Calculated properties

gaseous MgF⁺, singlet, cation of: magnesium monofluoride by ωB97X-D3(BJ) → distance between Mg and F 1.706 Å